First-principles data

We ran rev-vdW-DF2 on Ag2ZnSiS2TeSe [Cm] (remark: doubtful: it includes the strain energy of another functional's geometry) and found that its formation enthalpy is -0.34 eV/atom.
We ran DFT (PBEsol) on AcScTeO6 [P312] and found that its formation enthalpy is -2.57 eV/atom.
We ran MS2 on Ti2NbCu6 [P6/mmm] and found that its formation enthalpy is -0.10 eV/atom.
When Hf4RhPd [P4/mmm] is calculated with DFT (PBEsol), the formation enthalpy is -0.56 eV/atom.
When Hg6S2Se3Te [P3m1] is calculated with r2SCAN+rVV10, the formation enthalpy is -0.20 eV/atom.
When PdPtNi2 [P4/mmm] is calculated with HSE06 hybrid DFT, the formation enthalpy is -0.29 eV/atom.
When Ga3AlBSb5 [Imm2] is calculated with DFT-LDA, the formation enthalpy is 0.07 eV/atom.
We ran HSE06 hybrid DFT on SnGe4C [I-4m2] (remark: doubtful: it includes the strain energy of another functional's geometry) and found that its formation enthalpy is 0.55 eV/atom.
When In6GaN2As5 [R3m] is calculated with DFT (PBEsol), the formation enthalpy is 0.09 eV/atom.
When ordered ZnS0.25Se0.75 [Cm] is calculated with DFT-LDA (remark: doubtful: it includes the strain energy of another functional's geometry), the formation enthalpy is -0.70 eV/atom.
When Pd2InCu3 [P4/mmm] is calculated with PET-OMat-S (machine-learned potential), the formation enthalpy is -0.10 eV/atom.
When Sr2GaNbO6 [Fm-3m] is calculated with DFT (PBEsol), the formation enthalpy is -2.79 eV/atom.